Computed values

transition-state theory on PBE0-D3(BJ) gives the gas-phase reaction MnCp2 + NH3 → MnCp(NH2) + CpH (remark: not checked against measurements; the saddle lies below the separated products; a ground state's spin is unsure; the barrier from the reactants' complex may be much higher) a log10(k′/s⁻¹), with k′ the pseudo-first-order rate constant at 100 Pa co-reactant and 200 °C of -4.7, a log10(k′/s⁻¹), with k′ the pseudo-first-order rate constant at 100 Pa co-reactant and 300 °C of -3.6 and a log10(k′/s⁻¹), with k′ the pseudo-first-order rate constant at 100 Pa co-reactant and 400 °C of -2.7. B2GP-PLYP-D3(BJ)//ωB97X-D3(BJ) predicts that the gas-phase dissociation GeMe2Br2 → GeMeBr2 + CH3 (remark: not checked against measurements) has a dissociation energy at 0 K of 3.26 eV. LAK on r2SCAN geometries gives an O atom (bonded to 4 Zn; 3.79 Å from the defect) at an O vacancy holding one H (charge +1; as H on metal; the missing O was bonded to 2 In and 2 Zn; nearest metals In at 2.0 Å, Zn at 2.2 Å, Zn at 2.2 Å, In at 2.6 Å and Zn at 3.2 Å) in amorphous InGaZnO4 (remark: such values missed their lab check; a learned potential made the glass) a nuclear quadrupole coupling constant C_Q of ¹⁷O of 3.02 MHz. r2SCAN on r2SCAN+rVV10 geometries gives intact adsorbed AlMe2Cl on hydroxylated α-Al2O3(0001), with 15.3 bridging OH per nm² (coverage 0.73 per nm²) an adsorbate-induced VL shift vs. the surface before adsorption of 1.13 eV. CCSD(T)//PBE0-D3(BJ) gives the gas-phase reaction SiH2Me2 → SiMe2 + H2 (remark: the same calculation in ωB97M-V missed its lab check) a ΔH‡_298K for a single step of 276.2 kJ mol⁻¹. harmonic transition-state theory on optB88-vdW//rev-vdW-DF2 predicts that SiCl2I2(ads) → SiCl2I(ads) + I(ads) on Si-terminated IrSi(011) (axes b < a < c) (remark: the same calculation in rev-vdW-DF2 missed its lab check on barriers; DFT didn't follow the whole path) has a log10 of the rate constant of the forward reaction in s⁻¹ at 200 °C of 11.3, a log10 of the rate constant of the forward reaction in s⁻¹ at 300 °C of 11.5, a log10 of the rate constant of the forward reaction in s⁻¹ at 400 °C of 11.7, a 300 °C reverse rate constant per site at unit coverages, log10(k/s⁻¹) of -3.4 and a log10 of the reactive sticking probability at 300 °C of 0.0. transition-state theory on r2SCAN+rVV10 gives the reaction Ru(tmm)(CO)3 → Ru(tmm)(CO)2* + CO (Ru(tmm)(CO)3 = tricarbonyl(trimethylenemethane)ruthenium) at a full inhibitor layer of aniline (bound by aniline → C6H6N* + H*; 1.4 per nm²), less one molecule per cell, on dehydrated amorphous SiO2 with 1.4 free OH groups per nm² and strained, exposed Si atoms (surface cell area 1.45 nm², p = 10 Pa) (remark: not checked against measurements; an unconfirmed saddle; one patch of a glass that a learned potential made; the slab has a lower form; with estimated vibrations) a common logarithm of the net per-site reaction rate in s⁻¹ at 150 °C, competition from other reactions ignored of -15.1, a common logarithm of the net per-site reaction rate in s⁻¹ at 250 °C, competition from other reactions ignored of -12.4 and a common logarithm of the net per-site reaction rate in s⁻¹ at 350 °C, competition from other reactions ignored of -10.6. r2SCAN gives the 16 Ga atoms in amorphous In-Ga-Zn oxide (In:Ga:Zn = 4:2:3) (defect-free, quenched sample 1) (remark: not checked against measurements; a learned potential made the glass) a width (standard deviation) of the distribution of initial-state 1s shifts over gallium atoms of 0.18 eV, a most negative Ga 1s core-level binding-energy shift from the average (initial-state approximation) of -0.34 eV and a max. initial-state Ga 1s BE shift (vs. the mean of these Ga atoms) of 0.27 eV.